Q: What does r²SCAN+U give for Rb2GaPu3O12 (rubidium gallium plutonium oxide) (C2/m)?
A: The width of the fully spin-polarized energy window below the VBM is 0.38 eV and the opposite-spin conduction band edge above the CBM is 0.34 eV.

Q: What does r²SCAN+U+rVV10 give for MoCuTeO6 (P21212)?
A: The width of the fully spin-polarized energy window below the VBM is 0.21 eV and the opposite-spin conduction band edge above the CBM is 0.90 eV.

Task: estimate the r²SCAN+rVV10 result for C9H12CuN4O6 (P-1).
Answer: width of the fully spin-polarized energy window below the VBM 0.11 eV and opposite-spin conduction band edge above the CBM 1.38 eV

Task: estimate the r²SCAN+U result for Mn3Cr2VP6O24 (P1).
Answer: width of the fully spin-polarized energy window below the VBM 0.76 eV and opposite-spin conduction band edge above the CBM 0.28 eV

Task: estimate the r²SCAN+U result for Cs2TlUCl6 (cesium thallium uranium chloride) (Pmmn).
Answer: width of the fully spin-polarized energy window below the VBM 2.58 eV and opposite-spin conduction band edge above the CBM 0.17 eV

Task: estimate the r²SCAN+U result for Ba2CuTi2F14 (barium copper titanium fluoride) (C2/c).
Answer: width of the fully spin-polarized energy window below the VBM 0.01 eV and opposite-spin conduction band edge above the CBM 0.44 eV

Task: estimate the r²SCAN+U result for CsRb2NpBr6 (P21/c).
Answer: width of the fully spin-polarized energy window below the VBM 1.56 eV and opposite-spin conduction band edge above the CBM 0.67 eV

Task: estimate the r²SCAN+rVV10 result for EuSrI2F2 (P4mm).
Answer: width of the fully spin-polarized energy window below the VBM 3.14 eV and opposite-spin conduction band edge above the CBM 0.27 eV

Task: estimate the r²SCAN+U result for K3Fe2O4 (potassium iron oxide) (Fdd2).
Answer: width of the fully spin-polarized energy window below the VBM 1.28 eV and opposite-spin conduction band edge above the CBM 0.06 eV

Q: What does r²SCAN+U give for LiSrPuBr6 (P-31c)?
A: The width of the fully spin-polarized energy window below the VBM is 0.95 eV and the opposite-spin conduction band edge above the CBM is 1.69 eV.

Task: estimate the r2SCAN result for Eu2H2ICl (P4mm).
Answer: width of the fully spin-polarized energy window below the VBM 2.92 eV and opposite-spin conduction band edge above the CBM 0.52 eV

Q: What does r²SCAN+U give for MgMn4O8 (magnesium manganese oxide) (Imm2)?
A: The width of the fully spin-polarized energy window below the VBM is 0.09 eV and the opposite-spin conduction band edge above the CBM is 0.18 eV.

Task: estimate the r²SCAN+U result for VP2O7 (P21).
Answer: width of the fully spin-polarized energy window below the VBM 1.09 eV and opposite-spin conduction band edge above the CBM 0.84 eV

Task: estimate the r²SCAN+rVV10 result for K2NpPuS4 (P2/m).
Answer: width of the fully spin-polarized energy window below the VBM 2.30 eV and opposite-spin conduction band edge above the CBM 0.86 eV

Task: estimate the r2SCAN result for NbTiEuNaO6F (Imma).
Answer: width of the fully spin-polarized energy window below the VBM 0.05 eV and opposite-spin conduction band edge above the CBM 2.87 eV

Q: What does r2SCAN give for Fr3S2O8 (C2/m)?
A: The width of the fully spin-polarized energy window below the VBM is 0.25 eV and the opposite-spin conduction band edge above the CBM is 5.26 eV.

Q: What does r²SCAN+U give for orthorhombic FeLi3F6?
A: The width of the fully spin-polarized energy window below the VBM is 0.74 eV and the opposite-spin conduction band edge above the CBM is 3.93 eV.

Q: What does r²SCAN+U give for Fe9P8O32 (P-1)?
A: The width of the fully spin-polarized energy window below the VBM is 0.40 eV and the opposite-spin conduction band edge above the CBM is 0.06 eV.

Task: estimate the r²SCAN+U result for Sr5MnFe4O10 (Fmmm).
Answer: width of the fully spin-polarized energy window below the VBM 0.07 eV and opposite-spin conduction band edge above the CBM 0.04 eV

Task: estimate the r²SCAN+rVV10 result for TlGaPaCl6 (thallium gallium protactinium chloride) (P-31c).
Answer: width of the fully spin-polarized energy window below the VBM 1.76 eV and opposite-spin conduction band edge above the CBM 0.36 eV

Task: estimate the r²SCAN+U result for Cu3Mo2O8(OH)2 (P-1).
Answer: width of the fully spin-polarized energy window below the VBM 0.00 eV and opposite-spin conduction band edge above the CBM 1.79 eV

Q: What does r2SCAN give for BaNiUS3 (barium nickel uranium sulfide) (Cmcm)?
A: The width of the fully spin-polarized energy window below the VBM is 0.46 eV and the opposite-spin conduction band edge above the CBM is 0.23 eV.

Task: estimate the r2SCAN result for Li2BiIrO6 (R3).
Answer: width of the fully spin-polarized energy window below the VBM 0.17 eV and opposite-spin conduction band edge above the CBM 0.11 eV

Q: What does r²SCAN+rVV10 give for Cs3La2CeS6 (C2/m)?
A: The width of the fully spin-polarized energy window below the VBM is 2.02 eV and the opposite-spin conduction band edge above the CBM is 0.04 eV.